Compound & Symmetry & System & Theory & Result \\
\hline
Ti$_{2}$SeS & Imma, no. 74 & constrained to the Zr$_{2}$SeS lattice & PET-OMat-S (machine-learned potential) & lowest optical-branch frequency at the BZ center (negative for an imaginary mode) -93.79 cm^-1 \\
Na$_{2}$SeO$_{4}$ & I$\bar{4}$2m, no. 121 & - & r²SCAN0+SOC & calculated energy band gap 6.97 eV \\